Within GGA-PBEsol, Au$_{2}$PtZn (P4/mmm) is found to have a lowest zone-centre optic mode frequency (negative when imaginary) of 86.19 cm-1, an ab-plane electron-phonon resistivity at room temperature of 8.032 μΩ·cm, a c-axis electron-phonon resistivity at room temperature of 18.53 μΩ·cm, a λ of 0.181 and an electronic mean free path ℓ at room temperature of 22.30 nm.

Al7As2Sb5 (R3m) was studied in Hartree-Fock, where its calculated band-gap energy equals 6.42 eV.

ordered Si$_{0.5}$Sn$_{0.5}$ (Fmmm) (+1.6% biaxial strain in the (010) plane) was studied in r²SCAN, where its maximum first-shell bond length around silicon equals 2.637 Å and its lattice strain perpendicular to the (010) planes equals -1.348 %.

Within GGA-PBEsol, InY$_{2}$Zn (Fm$\bar{3}$m) (+1.5% biaxial strain in the (110) plane, other dimensions held) (remark: without LO-TO splitting) is found to have a highest phonon wavenumber at q = 0 (without LO–TO splitting) of 151 cm-1.